DFT results

| Crystal | Space group | System | Method | Remark | Top optical phonon [cm-1] |
|---|---|---|---|---|---|
| γ-TiAl | P4/mmm | at 8 GPa | PET-OMat-S (machine-learned potential) | without LO-TO splitting | 341 |
| antifluorite Li2Te | Fm-3m | - | GGA-PBE | without LO-TO splitting | 295 |
| trigonal Hf₂NbC₂N | P3m1, trigonal | - | r²SCAN | without LO-TO splitting | 635 |
| ZnHgSe2 | P3m1 | - | PET-OMat-S (machine-learned potential) | without LO-TO splitting | 194 |